Simulation summary

Ba6PtAu (space group P-31c, no. 163) was studied in r2SCAN meta-GGA, where its formation enthalpy equals -0.50 eV/atom.
Within r2SCAN meta-GGA, Zr5CdPb3 (space group P63/mcm) is found to have a crystal density of 9.66 g/cm^3, an E_hull (compound itself excluded from the hull) of -10 meV atom⁻¹, a cohesive energy Ec of 4.57 eV/atom and a total DOS at the Fermi energy of 0.66 per eV per atom.
Within r2SCAN+rVV10, lead monosulfide (space group Pnma, no. 62) is found to have a crystal density of 7.58 g/cm^3, an E_hull (compound itself excluded from the hull) of 14 meV atom⁻¹ and a cohesive energy Ec of 3.75 eV/atom. When PbS (Fm-3m) is measured, the cohesive energy is 574.2 kJ/mol, or 2.976 eV per atom (298.15 K, atomisation enthalpy at 298 K). When PbS (rock salt, Fm-3m) is measured, the density is 7.6 g/cm³ (300 K).
Within r2SCAN with the coupling to phonons, Sc3GaN (space group Pm-3m) is found to have a Sommerfeld coefficient γ (r2SCAN, SOC-corrected where applicable) of 6.10 mJ/(mol K²).